Computed values

At the GGA-PBEsol level, hexagonal TaNbMo₄P₆ (P6̄m2) shows a mean density of states in a window of roughly ±0.4 eV centred on E_F of 0.432 states/eV per atom.
According to LDA, O(N) (site 2 of 2) in triclinic Ga₆N₂PAs₃ (P1) (1 of 4 replaced) has a mean density of states in a window of roughly ±0.4 eV centred on E_F of 0.119 states/eV per atom.
At the r²SCAN level, Bi(Te) in trigonal HfSTe (P3̄m1) (1 of 8 replaced) shows a mean density of states in a window of roughly ±0.4 eV centred on E_F of 0.287 states/eV per atom.
According to GGA-PBEsol, Gd(Y) in orthorhombic Y₂Pt₃NiGe₄ (C222) (1 of 6 replaced) has a mean density of states in a window of roughly ±0.4 eV centred on E_F of 0.569 states/eV per atom, a degree of spin polarisation around E_F of -4.85 %, a cell spin magnetic moment of 7.068 Bohr magnetons and a maximum local spin moment of 6.990 Bohr magnetons.
At the r²SCAN level, neutral V(O) (next to 2 Ru) in trigonal Ba₃Ru₂BiO₉ (P3̄m1) (periodic cell with 30 atoms) shows a mean density of states in a window of roughly ±0.4 eV centred on E_F of 0.597 states/eV per atom.
According to MS-B86bl, tetragonal ZrPtPd₂ (P4/mmm) (remark: doubtful: the average over energy may be far from the value at the Fermi level itself, and can even change the other way) has a mean density of states in a window of roughly ±0.4 eV centred on E_F of 0.407 states/eV per atom.
At the r²SCAN level, neutral V(Y) (5-fold site) in rhombohedral Y₈CTe₃S₃ (R3̄m) (periodic cell with 30 atoms) shows a mean density of states in a window of roughly ±0.4 eV centred on E_F of 0.445 states/eV per atom.
At the r2SCAN+SOC level, As substituting for Si (site 3 of 5) in W3Mo2Si10 (I4/mmm) (5% As) shows a mean density of states in a window of roughly ±0.4 eV centred on E_F of 0.145 states/eV per atom.